{"compound": "WVC2", "space_group": "P3m1, trigonal", "system": "in the unit cell of WSiC2", "method": "DFT (PBE)", "calculated band-gap energy [eV]": 0.0}
{"compound": "FeCoNi2", "space_group": "Pmma, orthorhombic", "system": "(001)-plane biaxial strain: -1.6%", "method": "DFT (PBE)", "magnetic moment [μ_B/atom]": 1.4}
{"compound": "MnPdNi2", "space_group": "R3m, rhombohedral", "method": "MACE-MPA-0 (machine-learned potential)", "remark": "not the ground state", "formation energy [eV atom⁻¹]": 0.1}
{"compound": "L12 PdCu3", "method": "DFT (r2SCAN)", "a-axis lattice constant [Å]": 3.673, "mass density [g/cm^3]": 9.954, "average distance from each atom to its closest neighbor [Å]": 2.597, "shortest Cu–neighbor distance in the first coordination shell [Å]": 2.597, "d_max from Cu to its first coordination shell [Å]": 2.597, "experiment": "a = 3.7 Å (L1_2 (AuCu3 type), composition approximate)"}
{"compound": "GaSc5N6", "space_group": "P-6m2, hexagonal", "method": "hybrid DFT (HSE06)", "calculated band-gap energy [eV]": 2.1}
{"compound": "Cs2LiGaCl6", "space_group": "P4/mmm, tetragonal", "method": "DFT (PBEsol)", "atomic volume [Å^3/atom]": 26}
{"compound": "SnSi2CO8", "space_group": "C2", "method": "DFT-LDA", "formation energy [eV atom⁻¹]": -2.3}
{"compound": "InAl3P2As2", "space_group": "Pmm2, orthorhombic", "method": "GFN1-xTB (tight binding)", "atomic volume [Å^3/atom]": 23}